r²SCAN+rVV10 run on La2FeC (Immm) finished: electrons per atom (filled shells, La 5d) = 2.1, band centre from the Fermi level (filled shells, La 5d) = -1.76 eV, electrons per atom (filled shells, La 4f) = 0.1, band centre from the Fermi level (filled shells, La 4f) = -1.82 eV, electrons per atom (filled shells, Fe 3d) = 6.6, band centre from the Fermi level (filled shells, Fe 3d) = -2.48 eV
r²SCAN+rVV10 run on Sr2GeTe4 (Ama2) finished: electrons per atom (filled shells, Ge 4s) = 1.4, band centre from the valence band top (filled shells, Ge 4s) = -8.95 eV, electrons per atom (filled shells, Ge 4p) = 2.5, electrons per atom (filled shells, Te 5s) = 1.8, band centre from the valence band top (filled shells, Te 5s) = -10.24 eV, electrons per atom (filled shells, Te 5p) = 4.8
DFT (r2SCAN) run on HoMoO4Cl (C2/m) finished: electrons per atom (filled shells, Cl 3p) = 5.5, band centre from the valence band top (filled shells, Cl 3p) = -1.08 eV
DFT (r2SCAN) run on SrNiGe2Si (I4mm) finished: electrons per atom (filled shells, Si 3p) = 3.0, band centre from the Fermi level (filled shells, Si 3p) = -3.29 eV
r²SCAN+rVV10 run on C11H15N5O3S (P21) finished: electrons per atom (filled shells, C 2p) = 2.6, band centre from the valence band top (filled shells, C 2p) = -5.65 eV, electrons per atom (filled shells, H 1s) = 0.6, band centre from the valence band top (filled shells, H 1s) = -5.97 eV, electrons per atom (filled shells, O 2p) = 4.6, band centre from the valence band top (filled shells, O 2p) = -4.11 eV
DFT (r2SCAN) run on Ca3Pd2Zn2As4 (P-3m1) finished: electrons per atom (filled shells, Pd 4d) = 9.4, band centre from the Fermi level (filled shells, Pd 4d) = -2.99 eV, electrons per atom (filled shells, Zn 3d) = 10, band centre from the Fermi level (filled shells, Zn 3d) = -7.13 eV, electrons per atom (filled shells, As 4s) = 1.7, band centre from the Fermi level (filled shells, As 4s) = -10.87 eV
r²SCAN+rVV10 run on Y6SnTe3Se2 (C2/m) finished: electrons per atom (filled shells, Te 5s) = 1.6, band centre from the Fermi level (filled shells, Te 5s) = -12.69 eV, electrons per atom (filled shells, Te 5p) = 4.6, band centre from the Fermi level (filled shells, Te 5p) = -4.32 eV, electrons per atom (filled shells, Se 4p) = 4.6, band centre from the Fermi level (filled shells, Se 4p) = -5.21 eV
DFT (r2SCAN) run on Sr2MgAu3Zn4 (P-4m2) finished: electrons per atom (filled shells, Au 5d) = 9.8, band centre from the Fermi level (filled shells, Au 5d) = -4.88 eV, electrons per atom (filled shells, Zn 3d) = 10, band centre from the Fermi level (filled shells, Zn 3d) = -7.53 eV
r²SCAN+U+rVV10 run on Rb3Hg2MnCl9 (P-3m1) finished: electrons per atom (filled shells, Rb 4p) = 6.0, band centre from the valence band top (filled shells, Rb 4p) = -9.94 eV, electrons per atom (filled shells, Hg 5d) = 10, band centre from the valence band top (filled shells, Hg 5d) = -6.23 eV, electrons per atom (filled shells, Mn 3d) = 5.2, band centre from the valence band top (filled shells, Mn 3d) = -3.30 eV
DFT (r2SCAN) run on Ba2Pd3Cu (R-3m) finished: electrons per atom (filled shells, Ba 5p) = 5.9, band centre from the Fermi level (filled shells, Ba 5p) = -14.05 eV, electrons per atom (filled shells, Pd 4d) = 9.6, band centre from the Fermi level (filled shells, Pd 4d) = -2.94 eV, electrons per atom (filled shells, Cu 3d) = 9.8, band centre from the Fermi level (filled shells, Cu 3d) = -2.75 eV
DFT (r2SCAN) run on Sr3Ga2Si2 (Immm) finished: electrons per atom (filled shells, Ga 4s) = 1.2, band centre from the Fermi level (filled shells, Ga 4s) = -7.00 eV, electrons per atom (filled shells, Ga 4p) = 2.6, band centre from the Fermi level (filled shells, Ga 4p) = -2.83 eV, electrons per atom (filled shells, Si 3p) = 3.7, band centre from the Fermi level (filled shells, Si 3p) = -2.10 eV
DFT (r2SCAN) run on Mg2ZnSeS2 (Cmc21) finished: electrons per atom (filled shells, Zn 3d) = 10, band centre from the valence band top (filled shells, Zn 3d) = -5.62 eV, electrons per atom (filled shells, Se 4p) = 5.3, band centre from the valence band top (filled shells, Se 4p) = -1.43 eV, electrons per atom (filled shells, S 3p) = 5.4, band centre from the valence band top (filled shells, S 3p) = -1.89 eV
DFT (r2SCAN) run on Tl4Pa3NbO12 (Im-3m) finished: electrons per atom (filled shells, Tl 6s) = 1.8, band centre from the valence band top (filled shells, Tl 6s) = -3.06 eV, electrons per atom (filled shells, Tl 6p) = 0.5, band centre from the valence band top (filled shells, Tl 6p) = -3.09 eV, electrons per atom (filled shells, Pa 6d) = 1.7, band centre from the valence band top (filled shells, Pa 6d) = -4.19 eV
DFT (r2SCAN) run on CsUVO6 (P2_1/c) finished: electrons per atom (filled shells, Cs 5p) = 6.0, band centre from the valence band top (filled shells, Cs 5p) = -5.80 eV, electrons per atom (filled shells, U 6d) = 1.6, band centre from the valence band top (filled shells, U 6d) = -3.19 eV, electrons per atom (filled shells, U 5f) = 2.6, band centre from the valence band top (filled shells, U 5f) = -1.64 eV
DFT (r2SCAN) run on BaSmCuS3 (Cmcm) finished: electrons per atom (filled shells, Ba 5p) = 6.0, band centre from the valence band top (filled shells, Ba 5p) = -12.79 eV, electrons per atom (filled shells, Sm 5d) = 2.0, electrons per atom (filled shells, Cu 3d) = 9.7, band centre from the valence band top (filled shells, Cu 3d) = -1.69 eV, electrons per atom (filled shells, S 3p) = 5.0
DFT (r2SCAN) run on YPtAl (Pnma) finished: electrons per atom (filled shells, Y 4d) = 2.0, band centre from the Fermi level (filled shells, Y 4d) = -2.80 eV, electrons per atom (filled shells, Pt 5d) = 9.0, band centre from the Fermi level (filled shells, Pt 5d) = -3.97 eV, electrons per atom (filled shells, Al 3p) = 2.3, band centre from the Fermi level (filled shells, Al 3p) = -3.09 eV
DFT (r2SCAN) run on CaPtGa (P6_3/mmc) finished: electrons per atom (filled shells, Pt 5d) = 9.2, band centre from the Fermi level (filled shells, Pt 5d) = -3.29 eV, electrons per atom (filled shells, Ga 4s) = 1.5, band centre from the Fermi level (filled shells, Ga 4s) = -6.54 eV, electrons per atom (filled shells, Ga 4p) = 2.4, band centre from the Fermi level (filled shells, Ga 4p) = -2.80 eV
DFT (r2SCAN) run on LaPd3In2 (Pnma) finished: electrons per atom (filled shells, In 5s) = 1.1, band centre from the Fermi level (filled shells, In 5s) = -6.01 eV, electrons per atom (filled shells, In 5p) = 2.0, band centre from the Fermi level (filled shells, In 5p) = -2.89 eV
DFT (r2SCAN) run on TaRu3 (P-6m2) finished: electrons per atom (filled shells, Ta 5d) = 4.0, band centre from the Fermi level (filled shells, Ta 5d) = -2.55 eV, electrons per atom (filled shells, Ru 4d) = 7.2, band centre from the Fermi level (filled shells, Ru 4d) = -3.08 eV
DFT (r2SCAN) run on Sr3Pt4Si2 (C2/m) finished: electrons per atom (filled shells, Pt 5d) = 9.2, band centre from the Fermi level (filled shells, Pt 5d) = -3.44 eV, electrons per atom (filled shells, Si 3p) = 3.1, band centre from the Fermi level (filled shells, Si 3p) = -3.62 eV
DFT (r2SCAN) run on ordered YGa1.5Al1.5 (Pmmm) finished: electrons per atom (filled shells, Al 3p) = 1.9, band centre from the Fermi level (filled shells, Al 3p) = -3.37 eV
DFT (r2SCAN) run on BaPdGaSn (R3m) finished: electrons per atom (filled shells, Ba 5p) = 6.0, band centre from the Fermi level (filled shells, Ba 5p) = -13.76 eV, electrons per atom (filled shells, Pd 4d) = 9.4, band centre from the Fermi level (filled shells, Pd 4d) = -3.10 eV, electrons per atom (filled shells, Ga 4s) = 1.4, band centre from the Fermi level (filled shells, Ga 4s) = -5.89 eV
r²SCAN+U+rVV10 run on MgCoBr4 (C2/m) finished: electrons per atom (filled shells, Co 3d) = 7.3, band centre from the valence band top (filled shells, Co 3d) = -3.36 eV, electrons per atom (filled shells, Br 4p) = 5.6, band centre from the valence band top (filled shells, Br 4p) = -1.91 eV
r²SCAN+U run on Ba5Cr3O12F (P6_3) finished: electrons per atom (filled shells, Ba 5p) = 5.9, band centre from the valence band top (filled shells, Ba 5p) = -12.18 eV, electrons per atom (filled shells, Cr 3d) = 3.9, band centre from the valence band top (filled shells, Cr 3d) = -4.95 eV, electrons per atom (filled shells, O 2p) = 4.9, band centre from the valence band top (filled shells, O 2p) = -3.92 eV
DFT (r2SCAN) run on La8Au2Ga (C2/m) finished: electrons per atom (filled shells, La 5d) = 2.3, band centre from the Fermi level (filled shells, La 5d) = -1.27 eV, electrons per atom (filled shells, La 4f) = 0.1, band centre from the Fermi level (filled shells, La 4f) = -1.02 eV, electrons per atom (filled shells, Au 5d) = 9.4, band centre from the Fermi level (filled shells, Au 5d) = -4.93 eV
DFT (r2SCAN) run on KLaZrO4 (P-42_1m) finished: electrons per atom (filled shells, Zr 4d) = 1.9, band centre from the valence band top (filled shells, Zr 4d) = -2.40 eV, electrons per atom (filled shells, O 2p) = 4.9, band centre from the valence band top (filled shells, O 2p) = -1.36 eV
DFT (r2SCAN) run on Y3Ag4Zn2 (Amm2) finished: electrons per atom (filled shells, Y 4d) = 2.3, band centre from the Fermi level (filled shells, Y 4d) = -2.01 eV, electrons per atom (filled shells, Ag 4d) = 9.8, band centre from the Fermi level (filled shells, Ag 4d) = -5.36 eV, electrons per atom (filled shells, Zn 3d) = 10, band centre from the Fermi level (filled shells, Zn 3d) = -7.26 eV
DFT (r2SCAN) run on LiInGe2O6 (C2/c) finished: electrons per atom (filled shells, In 5s) = 0.5, band centre from the valence band top (filled shells, In 5s) = -4.81 eV, electrons per atom (filled shells, In 5p) = 0.7, band centre from the valence band top (filled shells, In 5p) = -3.10 eV, electrons per atom (filled shells, Ge 4s) = 0.5, band centre from the valence band top (filled shells, Ge 4s) = -7.04 eV
DFT (r2SCAN) run on LaPt4Ga2Al (R-3m) finished: electrons per atom (filled shells, Ga 4s) = 1.1, band centre from the Fermi level (filled shells, Ga 4s) = -7.37 eV, electrons per atom (filled shells, Ga 4p) = 2.2, band centre from the Fermi level (filled shells, Ga 4p) = -3.94 eV, electrons per atom (filled shells, Al 3p) = 2.1, band centre from the Fermi level (filled shells, Al 3p) = -5.36 eV
DFT (r2SCAN) run on MnFePtAl (F-43m) finished: electrons per atom (filled shells, Al 3p) = 2.6, band centre from the Fermi level (filled shells, Al 3p) = -3.93 eV
r²SCAN+U run on RbPb2PuO6 (R3) finished: electrons per atom (filled shells, Pu 6d) = 1.7, band centre from the valence band top (filled shells, Pu 6d) = -3.76 eV, electrons per atom (filled shells, Pu 5f) = 4.7, band centre from the valence band top (filled shells, Pu 5f) = -2.10 eV, electrons per atom (filled shells, O 2p) = 4.7, band centre from the valence band top (filled shells, O 2p) = -2.32 eV
DFT (r2SCAN) run on La3Rh2Cu2Si4 (Immm) finished: electrons per atom (filled shells, La 5d) = 2.1, band centre from the Fermi level (filled shells, La 5d) = -2.59 eV, electrons per atom (filled shells, La 4f) = 0.2, band centre from the Fermi level (filled shells, La 4f) = -1.72 eV, electrons per atom (filled shells, Rh 4d) = 8.4, band centre from the Fermi level (filled shells, Rh 4d) = -2.51 eV